First-principles data

We ran LAK + Boltzmann transport with a constant mean free path on full-Heusler Pd2SnY (structure optimized with r2SCAN) (remark: not checked against measurements; the lattice has imaginary phonons at 295 K in one or more functionals) and found that its transverse orbital magnetoresistance ratio averaged over three axes for field times mean free path of 100 T nm is 1.2 %, its transverse orbital magnetoresistance ratio averaged over three axes for field times mean free path of 1000 T nm is 35 %, its ordinary (orbital) longitudinal magnetoresistance averaged over three axes at a field–mean-free-path product of 100 T nm is 0.94 % and its ordinary (orbital) longitudinal magnetoresistance averaged over three axes at a field–mean-free-path product of 1000 T nm is 24 %.

We ran r²SCAN+SOC + Boltzmann transport with a constant mean free path on YRh2 [Fd-3m] (r2SCAN structure) (remark: not checked against measurements) and found that its transverse orbital magnetoresistance ratio averaged over three axes for field times mean free path of 100 T nm is 2.1 %, its transverse orbital magnetoresistance ratio averaged over three axes for field times mean free path of 1000 T nm is 60 %, its ordinary (orbital) longitudinal magnetoresistance averaged over three axes at a field–mean-free-path product of 100 T nm is 0.66 % and its ordinary (orbital) longitudinal magnetoresistance averaged over three axes at a field–mean-free-path product of 1000 T nm is 13 %.

When YPt2In [P63/mmc] (r2SCAN structure) is calculated with r²SCAN + Boltzmann transport with a constant mean free path (remark: not checked against measurements), the transverse orbital magnetoresistance ratio averaged over three axes for field times mean free path of 100 T nm is 1.3 %, the transverse orbital magnetoresistance ratio averaged over three axes for field times mean free path of 1000 T nm is 36 %, the ordinary (orbital) longitudinal magnetoresistance averaged over three axes at a field–mean-free-path product of 100 T nm is 0.62 % and the ordinary (orbital) longitudinal magnetoresistance averaged over three axes at a field–mean-free-path product of 1000 T nm is 15 %.

When CaPdSn2 [Cmcm] (r2SCAN structure, axes a < c < b) is calculated with LAK + Boltzmann transport with a constant mean free path (remark: not checked against measurements), the transverse orbital magnetoresistance ratio averaged over three axes for field times mean free path of 100 T nm is 1.8 %, the transverse orbital magnetoresistance ratio averaged over three axes for field times mean free path of 1000 T nm is 37 %, the ordinary (orbital) longitudinal magnetoresistance averaged over three axes at a field–mean-free-path product of 100 T nm is 0.63 % and the ordinary (orbital) longitudinal magnetoresistance averaged over three axes at a field–mean-free-path product of 1000 T nm is 14 %.

We ran LAK + Boltzmann transport with a constant mean free path on Y5Si3C [P63/mcm] (r2SCAN structure) (remark: not checked against measurements) and found that its transverse orbital magnetoresistance ratio averaged over three axes for field times mean free path of 100 T nm is 2.7 %, its transverse orbital magnetoresistance ratio averaged over three axes for field times mean free path of 1000 T nm is 65 %, its ordinary (orbital) longitudinal magnetoresistance averaged over three axes at a field–mean-free-path product of 100 T nm is 1.4 % and its ordinary (orbital) longitudinal magnetoresistance averaged over three axes at a field–mean-free-path product of 1000 T nm is 25 %.

We ran HSE06 + Boltzmann transport with a constant mean free path on FeB-type PtY (r2SCAN-relaxed structure, b < c < a) (remark: not checked against measurements) and found that its transverse orbital magnetoresistance ratio averaged over three axes for field times mean free path of 100 T nm is 1.9 %, its transverse orbital magnetoresistance ratio averaged over three axes for field times mean free path of 1000 T nm is 52 %, its ordinary (orbital) longitudinal magnetoresistance averaged over three axes at a field–mean-free-path product of 100 T nm is 1.1 % and its ordinary (orbital) longitudinal magnetoresistance averaged over three axes at a field–mean-free-path product of 1000 T nm is 21 %.

We ran PBEsol + Boltzmann transport with a constant mean free path on Sc2Os5B4 [Pbam] (r2SCAN structure, axes c < a < b) (remark: not checked against measurements) and found that its transverse orbital magnetoresistance ratio averaged over three axes for field times mean free path of 100 T nm is 0.79 %, its transverse orbital magnetoresistance ratio averaged over three axes for field times mean free path of 1000 T nm is 41 %, its ordinary (orbital) longitudinal magnetoresistance averaged over three axes at a field–mean-free-path product of 100 T nm is 0.22 % and its ordinary (orbital) longitudinal magnetoresistance averaged over three axes at a field–mean-free-path product of 1000 T nm is 7.9 %.

When Cd3Lu [Cmcm] (crystal structure from r2SCAN, cell edges c, a, b in order of increasing length) is calculated with PBEsol + Boltzmann transport with a constant mean free path (remark: not checked against measurements), the transverse orbital magnetoresistance ratio averaged over three axes for field times mean free path of 100 T nm is 2.5 %, the transverse orbital magnetoresistance ratio averaged over three axes for field times mean free path of 1000 T nm is 52 %, the ordinary (orbital) longitudinal magnetoresistance averaged over three axes at a field–mean-free-path product of 100 T nm is 1.0 % and the ordinary (orbital) longitudinal magnetoresistance averaged over three axes at a field–mean-free-path product of 1000 T nm is 18 %.

We ran r²SCAN + Boltzmann transport with a constant mean free path on AuCaIn2 [Cmcm] (r2SCAN cell and atomic positions, with b > c > a) (remark: not checked against measurements) and found that its transverse orbital magnetoresistance ratio averaged over three axes for field times mean free path of 100 T nm is 1.8 %, its transverse orbital magnetoresistance ratio averaged over three axes for field times mean free path of 1000 T nm is 36 %, its ordinary (orbital) longitudinal magnetoresistance averaged over three axes at a field–mean-free-path product of 100 T nm is 0.69 % and its ordinary (orbital) longitudinal magnetoresistance averaged over three axes at a field–mean-free-path product of 1000 T nm is 14 %.

We ran LAK + Boltzmann transport with a constant mean free path on Pb [Fm-3m] (r2SCAN structure) (remark: not checked against measurements) and found that its transverse orbital magnetoresistance ratio averaged over three axes for field times mean free path of 100 T nm is 0.28 %, its transverse orbital magnetoresistance ratio averaged over three axes for field times mean free path of 1000 T nm is 16 %, its ordinary (orbital) longitudinal magnetoresistance averaged over three axes at a field–mean-free-path product of 100 T nm is 0.17 % and its ordinary (orbital) longitudinal magnetoresistance averaged over three axes at a field–mean-free-path product of 1000 T nm is 11 %.

We ran r²SCAN+SOC + Boltzmann transport with a constant mean free path on LuTe3 [Cmcm] (r2SCAN cell and atomic positions, with b > c > a) (remark: not checked against measurements; without dispersion, so weakly bound layers or chains may lie too far apart) and found that its transverse orbital magnetoresistance ratio averaged over three axes for field times mean free path of 100 T nm is 1.1 %, its transverse orbital magnetoresistance ratio averaged over three axes for field times mean free path of 1000 T nm is 71 %, its ordinary (orbital) longitudinal magnetoresistance averaged over three axes at a field–mean-free-path product of 100 T nm is 0.54 % and its ordinary (orbital) longitudinal magnetoresistance averaged over three axes at a field–mean-free-path product of 1000 T nm is 10 %.

We ran r²SCAN + Boltzmann transport with a constant mean free path on As4MgRh6 [P-6m2] (structure optimized with r2SCAN) (remark: not checked against measurements) and found that its transverse orbital magnetoresistance ratio averaged over three axes for field times mean free path of 100 T nm is 3.3 %, its transverse orbital magnetoresistance ratio averaged over three axes for field times mean free path of 1000 T nm is 79 %, its ordinary (orbital) longitudinal magnetoresistance averaged over three axes at a field–mean-free-path product of 100 T nm is 2.1 % and its ordinary (orbital) longitudinal magnetoresistance averaged over three axes at a field–mean-free-path product of 1000 T nm is 26 %.

When Ge2Hf [Cmcm] (crystal structure from r2SCAN, cell edges c, a, b in order of increasing length) is calculated with r²SCAN+SOC + Boltzmann transport with a constant mean free path (remark: not checked against measurements), the transverse orbital magnetoresistance ratio averaged over three axes for field times mean free path of 100 T nm is 2.8 %, the transverse orbital magnetoresistance ratio averaged over three axes for field times mean free path of 1000 T nm is 76 %, the ordinary (orbital) longitudinal magnetoresistance averaged over three axes at a field–mean-free-path product of 100 T nm is 1.7 % and the ordinary (orbital) longitudinal magnetoresistance averaged over three axes at a field–mean-free-path product of 1000 T nm is 36 %.

We ran r²SCAN+SOC + Boltzmann transport with a constant mean free path on CaPdIn4 [Cmcm] (r2SCAN structure, axes a < c < b) (remark: not checked against measurements) and found that its transverse orbital magnetoresistance ratio averaged over three axes for field times mean free path of 100 T nm is 3.8 %, its transverse orbital magnetoresistance ratio averaged over three axes for field times mean free path of 1000 T nm is 80 %, its ordinary (orbital) longitudinal magnetoresistance averaged over three axes at a field–mean-free-path product of 100 T nm is 1.1 % and its ordinary (orbital) longitudinal magnetoresistance averaged over three axes at a field–mean-free-path product of 1000 T nm is 17 %.

We ran r²SCAN+SOC + Boltzmann transport with a constant mean free path on L21 Au2InZr (structure optimized with r2SCAN) (remark: not checked against measurements) and found that its transverse orbital magnetoresistance ratio averaged over three axes for field times mean free path of 100 T nm is 0.30 %, its transverse orbital magnetoresistance ratio averaged over three axes for field times mean free path of 1000 T nm is 7.0 %, its ordinary (orbital) longitudinal magnetoresistance averaged over three axes at a field–mean-free-path product of 100 T nm is 0.24 % and its ordinary (orbital) longitudinal magnetoresistance averaged over three axes at a field–mean-free-path product of 1000 T nm is 5.9 %.

We ran r²SCAN+SOC + Boltzmann transport with a constant mean free path on hexagonal ReB2 [P63/mmc] (r2SCAN structure) (remark: not checked against measurements) and found that its transverse orbital magnetoresistance ratio averaged over three axes for field times mean free path of 100 T nm is 0.14 %, its transverse orbital magnetoresistance ratio averaged over three axes for field times mean free path of 1000 T nm is 7.0 %, its ordinary (orbital) longitudinal magnetoresistance averaged over three axes at a field–mean-free-path product of 100 T nm is 0.062 % and its ordinary (orbital) longitudinal magnetoresistance averaged over three axes at a field–mean-free-path product of 1000 T nm is 3.4 %.